{"compound": "Li2 Se3 Sn1", "space_group": "Cc", "method": "HSE", "calculated direct gap Eg^dir [eV]": 2.21}
{"compound": "I3 La3 Li1 N1", "space_group": "P-31m", "method": "r2SCAN+rVV10", "calculated direct gap Eg^dir [eV]": 0.31}
{"compound": "Ga6 Ir1 Re1", "space_group": "Pmn21", "method": "HSE", "calculated direct gap Eg^dir [eV]": 1.34}
{"compound": "ilmenite NaBiO3", "method": "r²SCAN", "calculated direct gap Eg^dir [eV]": 1.86}